Simulation summary

Crystal, Space group, Case, Method, Result
Sc₂SiSe, "Cmcm, no. 63", -, PBEsol, V/N 18.6 Å³/atom
zinc silicide (Zn₂Si), "Fm3̄m, no. 225", -, WC, DOS within ~0.4 eV of EF 0.229 states/eV per atom
Fe₃Al intermetallic, "Pm3̄n, no. 223", -, MACE-MPA-0 (machine-learned potential), V/N 12.1 Å³/atom
VCoSiGe, P21/m, 2 + 2 superlattice, PET-OMat-S (machine-learned potential), bulk modulus 154 GPa
GaAlIn₂Zr₂Ta₂, "P4mm, no. 99", 1 + 1 superlattice, PBEsol, bulk modulus 130 GPa
Ni₄CuAu intermetallic, "P3̄m1, no. 164", 1 + 1 superlattice, EAM (force field), G_VRH 46.18 GPa; Hill Young's modulus EH 124.5 GPa; elastic tensor component C11 206.4 GPa; elastic tensor component C12 103.0 GPa; elastic tensor component C13 90.07 GPa; elastic tensor component C33 247.0 GPa
Ni3GaTe2, -, "sheet, two layers, turned 180°, Te over Ga", r2SCAN+D3(BJ), DOS within ~0.2 eV of EF 0.588 states/eV per atom; binding energy per unit area between the two layers 0.534 J/m2
iridium platinum silicide (IrPtSi₂), "Pmc2₁, no. 26", 1 + 1 superlattice, PBEsol, V/N 14.5 Å³/atom
Sn₂Sb₂O₄ICl, "Amm2, no. 38", -, r²SCAN, formation enthalpy -1.22 eV per atom
In₂SeSH₂, "Pm, no. 6", 2 + 2 superlattice, rev-vdW-DF2, mh* (harmonic average over directions) 2.344 m0
copper mercury gallium sulfide (CuHg₂GaS₄), "I4̄2m, no. 121", -, SevenNet-0 (machine-learned potential), G_VRH 19.53 GPa; Hill Young's modulus EH 52.76 GPa; elastic tensor component C11 70.95 GPa; elastic tensor component C12 49.93 GPa; elastic tensor component C13 52.03 GPa; elastic tensor component C33 83.37 GPa
SrBaOTe, "Pma2, no. 28", 2 + 2 superlattice, r²SCAN, CBM effective mass 0.38 m0
HgGeBi₂, "I4̄2d, no. 122", -, PBEsol, calculated energy band gap 0.00 eV
GdZn2SiGe, P4/mmm, 1 + 1 superlattice, MACE-MPA-0 (machine-learned potential), formation enthalpy -0.38 eV per atom
Sr₂SiGeO₆, "Pmma, no. 51", 2 + 2 superlattice, r²SCAN, Ge–neighbour distance averaged over the 6 closest atoms 1.897 Å
Co₂ZrLaSiGe, "P2/m, no. 10", 1 + 1 superlattice, MACE-MPA-0 (machine-learned potential), formation enthalpy -0.67 eV per atom
ordered Mg₀.₅Cd₀.₅At₂, "I4̄, no. 82", 1 + 1 superlattice, r2SCAN+SOC, mh* (harmonic average over directions) 0.402 m0
CdCaSi₂O₆, "P4/mmm, no. 123", 1 + 1 superlattice, PBEsol, mh* (harmonic average over directions) 1.124 m0; G_VRH 134.6 GPa; Hill Young's modulus EH 340.0 GPa; Poisson's ratio from the Hill-averaged bulk and shear moduli 0.263; longitudinal sound velocity vl (polycrystalline) 8.693 km s⁻¹; vt (polycrystal) 4.930 km s⁻¹
CuBSeS, "P4̄, no. 81", 2 + 2 superlattice, PBEsol, mh* (harmonic average over directions) 0.537 m0; G_VRH 58.27 GPa; Hill Young's modulus EH 149.2 GPa; median optical excitation energy 4.853 eV; Poisson's ratio from the Hill-averaged bulk and shear moduli 0.281; longitudinal sound velocity vl (polycrystalline) 6.131 km s⁻¹
CaTlSeBr, R3m, -, r2SCAN+rVV10, formation enthalpy -1.69 eV per atom
FeCo2Ni2, P4/m, 1 + 1 superlattice, MEAM (force field), bulk modulus 205 GPa
RuN2, Pnnm, -, LAK, DOS within ~0.4 eV of EF 0.415 states/eV per atom
ordered Hg₀.₅Zn₀.₅S, "Cm, no. 8", -, r²SCAN, mh* (harmonic average over directions) 0.269 m0
Ca₂Ba₂SeSTe₂, "P1̄, no. 2", 2 + 2 superlattice, r²SCAN, S–neighbour distance averaged over the 6 closest atoms 3.114 Å